Simulation summary

The (110) surface plane of NbAs in No. 109 (4.9 Å thick layer) was studied in MACE-MPA-0 (machine-learned potential), where its surface energy equals 1.42 J m⁻². Within PBE, TaNbP₂ in No. 187 is found to have an a-axis length of 4.244 Å, a unit-cell edge length c of 4.972 Å, a crystallographic density D_x of 7.188 g/cm3, a mean NN distance of 2.450 Å and an average nearest-neighbor distance around P (CN = 5) of 2.465 Å.